With revPBE, we obtain for L12 Au3Ag (remark: doubtful) a density of states within about 0.2 eV of the Fermi level of 0.261 states/eV per atom and a mean Fermi velocity of 10.18 10⁵ m/s.
With DFT-LDA, we obtain for SiGe [P3m1] (biaxially strained by +3.6% in the (0001) plane) a volume of 22.0 Å³ per atom.
Calculations on BaTi2SnO6 [R32] (pressure: 6 GPa) with DFT (PBEsol) yield a lattice constant a of 5.513 Å, a lattice constant c of 13.49 Å, a density of 6.280 g/cm³, a mean distance to the nearest neighbour of 2.094 Å and a mean distance from the Sn site to its 3 nearest neighbours of 2.633 Å.
With GFN1-xTB (tight binding), we obtain for InGaN2 [P3m1] a bulk modulus of 86 GPa.